When S on O's site next to Sr on Hf's site in monoclinic HfO2 in P21/c (charge -1, spin 1/2, on the O site with 3 Hf at a mean 2.08 Å, about C1 symmetry, nucleus: O with 4 Hf at 2.14 to 2.29 Å, 2.91 Å from the atom with the most spin) is calculated with r2SCAN on HSE06 geometries (remark: this charge is never the stable one), the nuclear quadrupole coupling constant of ¹⁷O is -0.99 MHz and the spin-up minus spin-down electron count in the atom's Voronoi cell is 0.014 electrons.